First-principles data

When gaseous TaF5(NMe3)⁺ (doublet, in loosely held pieces, cation of: pentafluoro(trimethylamine)tantalum) is calculated with ωB97X-D3(BJ), the stockholder (Hirshfeld) charge on Ta is 1.06 e, the Hirshfeld q_min(F) is -0.25 e, the most positive fluorine Hirshfeld atomic charge is -0.18 e, the Hirshfeld ρ_s(Ta) is 0.00 and the Hirshfeld spin population on each F atom is 0.00. When gaseous TaCl3(OtBu)⁻ (singlet, anion of: (tert-butoxo)trichlorotantalum) is calculated with ωB97X-D3(BJ), the stockholder (Hirshfeld) charge on Ta is 0.20 e, the Hirshfeld charge on each Cl atom is -0.33 e and the Hirshfeld charge of the tert-butoxy group is -0.24 e. We ran ωB97X-D3(BJ) on gaseous TaCl3Br2⁺ (doublet, rearranged, cation of: dibromotrichlorotantalum) and found that its stockholder (Hirshfeld) charge on Ta is 0.62 e, its Hirshfeld q_min(Cl) is 0.00 e, its most positive chlorine Hirshfeld atomic charge is 0.05 e, its Hirshfeld q_min(Br) is 0.14 e, its most positive bromine Hirshfeld atomic charge is 0.16 e and its Hirshfeld ρ_s(Ta) is 0.01. When gaseous Ta(OH)⁻ (quartet, anion of: hydroxotantalum) is calculated with ωB97X-D3(BJ), the stockholder (Hirshfeld) charge on Ta is -0.70 e, the Hirshfeld charge of the hydroxo ligand is -0.30 e, the Hirshfeld ρ_s(Ta) is 2.96 and the Hirshfeld spin on the coordinated OH group is 0.04. We ran ωB97X-D3(BJ) on gaseous Ta(NtBu)H2⁻ (triplet, anion of: (tert-butylimido)dihydridotantalum) (remark: a ground state's spin is unsure) and found that its stockholder (Hirshfeld) charge on Ta is 0.06 e, its sum of Hirshfeld atomic charges over the N-t-Bu ligand is -0.55 e, its Hirshfeld charge on each terminal H atom bonded to the central Ta is -0.25 e, its Hirshfeld ρ_s(Ta) is 1.91, its NtBu spin population (Hirshfeld) is 0.01 and its Hirshfeld spin population per terminal H on the central Ta is 0.04. We ran ωB97X-D3(BJ) on gaseous Ta(NEtMe)2 (name: bis(ethylmethylamido)tantalum) and found that its stockholder (Hirshfeld) charge on Ta is 0.16 e, its Hirshfeld charge on each ethylmethylamido ligand is -0.08 e, its Hirshfeld ρ_s(Ta) is 0.96 and its Hirshfeld spin population on each ethylmethylamido ligand is 0.02. We ran ωB97X-D3(BJ) on gaseous Ta(NtBu)(NMe2)2⁻ (singlet, anion of: (tert-butylimido)bis(dimethylamido)tantalum) and found that its stockholder (Hirshfeld) charge on Ta is 0.19 e, its sum of Hirshfeld atomic charges over the N-t-Bu ligand is -0.54 e and its Hirshfeld partial charge on each N(CH3)2 ligand is -0.32 e. When gaseous Ta(vinyl)F4⁻ (doublet, anion of: tetrafluoro(vinyl)tantalum) is calculated with ωB97X-D3(BJ), the stockholder (Hirshfeld) charge on Ta is 0.65 e, the Hirshfeld partial charge on the CH=CH2 group is -0.41 e, the Hirshfeld q_min(F) is -0.34 e, the most positive fluorine Hirshfeld atomic charge is -0.28 e, the Hirshfeld ρ_s(Ta) is 0.54 and the Hirshfeld-integrated spin density ρ_s on the ethenyl group is 0.36. We ran ωB97X-D3(BJ) on gaseous Ta(SH)5⁺ (doublet, cation of: pentakis(sulfanyl)tantalum) and found that its stockholder (Hirshfeld) charge on Ta is 0.49 e, its least positive Hirshfeld charge on one sulfanyl ligand is 0.07 e, its most positive Hirshfeld charge on one sulfanyl ligand is 0.18 e, its Hirshfeld ρ_s(Ta) is 0.03, its lowest Hirshfeld spin population on one sulfanyl ligand is 0.00 and its highest Hirshfeld spin population on one sulfanyl ligand is 0.55. We ran ωB97X-D3(BJ) on gaseous TaO(OMe)2⁺ (singlet, cation of: dimethoxooxotantalum) and found that its stockholder (Hirshfeld) charge on Ta is 1.26 e, its Hirshfeld partial charge on the terminal oxygen bound to the central tantalum is -0.32 e and its net charge of each methoxo ligand from Hirshfeld analysis is 0.03 e. When gaseous Ta(NEt2)2⁺ (singlet, rearranged, cation of: bis(diethylamido)tantalum) is calculated with ωB97X-D3(BJ) (remark: a ground state's spin is unsure), the stockholder (Hirshfeld) charge on Ta is 0.55 e. When gaseous Ta(OEt)4⁻ (singlet, anion of: tetraethoxotantalum) is calculated with ωB97X-D3(BJ), the stockholder (Hirshfeld) charge on Ta is 0.32 e and the Hirshfeld charge on each ethoxo ligand is -0.33 e. When gaseous Ta(OMe)⁻ (quartet, anion of: methoxotantalum) is calculated with ωB97X-D3(BJ), the stockholder (Hirshfeld) charge on Ta is -0.64 e, the net Hirshfeld charge on the methoxide ligand is -0.36 e, the Hirshfeld ρ_s(Ta) is 2.94 and the Hirshfeld spin population of the methoxide ligand is 0.07. When gaseous TaCl4(OtBu) (name: (tert-butoxo)tetrachlorotantalum) is calculated with ωB97X-D3(BJ), the stockholder (Hirshfeld) charge on Ta is 0.67 e, the Hirshfeld q_min(Cl) is -0.20 e, the most positive chlorine Hirshfeld atomic charge is -0.16 e and the Hirshfeld charge of the tert-butoxy group is 0.04 e. When gaseous Ta(SH)3 (name: tris(sulfanyl)tantalum) is calculated with ωB97X-D3(BJ) (remark: a ground state's spin is unsure; the neutral has a lower form), the stockholder (Hirshfeld) charge on Ta is 0.27 e and the net charge on each mercapto group from Hirshfeld population analysis is -0.09 e. When gaseous TaClBr2 (name: dibromochlorotantalum) is calculated with ωB97X-D3(BJ) (remark: a ground state's spin is unsure), the stockholder (Hirshfeld) charge on Ta is 0.42 e, the stockholder (Hirshfeld) charge on Cl is -0.12 e, the Hirshfeld charge on each Br atom is -0.15 e, the Hirshfeld ρ_s(Ta) is 1.81, the Hirshfeld ρ_s(Cl) is 0.02 and the Hirshfeld spin population on each Br atom is 0.09.